crystal; space group; system; theory; remark; result
Sr2Li2CoO2S2; I4/mmm; +0.75% uniaxial strain along [001]; PBEsol; -; net magnetization 0.21 Bohr magnetons per atom
Mg3Hg2Te5; R3m; at 1 GPa; HSE06; -; ΔV/V -2.441 %
Cd2Hg2ZnTe5; R3m; -; r2SCAN; -; formation energy -0.40 eV per atom
Cd4Hg2Se2TeS3; C2; at 6 GPa; PBEsol; -; cell volume per atom 25.1 A^3/atom
SnHg4Se2Te3; Cm; -; PET-MAD-S 1.6 (machine-learned potential); without LO-TO splitting; highest Γ-point phonon frequency 179 cm⁻¹
AuSnIn2; Pm; -; PBEsol; -; "νH 0.400; polycrystalline longitudinal sound velocity 2.877 km/s; transverse sound velocity vt of the polycrystalline aggregate 1.174 km/s; Debye temperature from elastic constants 136.7 K"
FrAgS; Cmcm; -; r2SCAN; -; cell volume per atom 35.6 A^3/atom
Sn2Ge3Se2Te3; R3m; -; PBEsol; -; calculated Eg (direct) 0.260 eV
V2SiO5; I41/amd; -; MACE-MPA-0 (machine-learned potential); -; "Voigt–Reuss–Hill shear modulus 55.29 GPa; Young's modulus E in the Hill approximation 149.4 GPa; second-order elastic constant C11 298.3 GPa; second-order elastic constant C12 138.5 GPa; second-order elastic constant C13 113.0 GPa; second-order elastic constant C33 213.8 GPa"
tetragonal germanium arsenide; -; -; PET-OMat-S (machine-learned potential); -; lowest optical-branch frequency at the BZ center (negative for an imaginary mode) 145.8 cm⁻¹
Ga2B3As3Sb2; Imm2; -; PBEsol; without LO-TO splitting; highest Γ-point phonon frequency 598 cm⁻¹
LaYGaAl; Amm2; -; PBEsol; -; bulk resistivity at room temperature 87.6 μΩ·cm
Ba3BiO; Pm-3m; -; r2SCAN; -; cell volume per atom 32.3 A^3/atom
TiRhCu; C2/c; -; PBEsol; -; "average DOS within approximately ±0.2 eV of the Fermi level 0.496 states/eV per atom; Voigt–Reuss–Hill shear modulus 46.03 GPa; Young's modulus E in the Hill approximation 128.0 GPa; νH 0.390; polycrystalline longitudinal sound velocity 5.406 km/s; transverse sound velocity vt of the polycrystalline aggregate 2.297 km/s"
Cd2Hg2ZnSe5; Imm2; -; PBEsol; -; "Voigt–Reuss–Hill shear modulus 16.58 GPa; Young's modulus E in the Hill approximation 45.13 GPa; νH 0.361; polycrystalline longitudinal sound velocity 3.385 km/s; transverse sound velocity vt of the polycrystalline aggregate 1.580 km/s; Debye temperature from elastic constants 176.2 K"
MoCu6Al; P4/mmm; -; HISS; -; average DOS within approximately ±0.2 eV of the Fermi level 0.210 states/eV per atom
Mg2ScCu; F-43m; on the lattice of Mg2ScPd; HSE06; -; "average DOS within approximately ±0.2 eV of the Fermi level 0.511 states/eV per atom; mean Fermi speed 5.023 10⁵ m/s"
Sr2MnO3; Immm; -1% uniaxial strain along [010]; SevenNet-0 (machine-learned potential); -; cell volume per atom 15.6 A^3/atom
Hf2CoPdGe2; P3m1; -; MACE-MPA-0 (machine-learned potential); without LO-TO splitting; highest Γ-point phonon frequency 232 cm⁻¹
PdPtSi2; Pmc21; -; HSE06; -; formation energy -0.73 eV per atom
Ga3NO3; R-3m; -; r²SCAN+rVV10; -; formation energy -1.70 eV per atom
LaPdGe; P63/mmc; -; HSE06; -; average DOS within approximately ±0.2 eV of the Fermi level 0.787 states/eV per atom
MAX-phase Zr2InN; -; -; PET-OMat-S (machine-learned potential); -; cell volume per atom 17.7 A^3/atom
YScAl2N4; P4mm; -; LDA; doubtful: it includes the strain energy of another functional's geometry; formation energy -1.91 eV per atom